First-principles data

gas-phase reaction Hf(CH3)2Cp2 + SiH(OSiH3)3 → Hf(Si(OSiH3)3)(CH3)2Cp + CpH, second reactant: a molecular model of a hydride; surface modeled: silica; ωB97X-D3(BJ) (remark: the new group bends back onto the metal, which a surface may not allow); interatomic distance R(Hf-Si) of the newly created bond in the first product: 2.66 angstrom; Mayer bond order of the first product's new hafnium–silicon bond: 0.73; Hirshfeld stockholder charge on the first product's hafnium atom: 0.56 e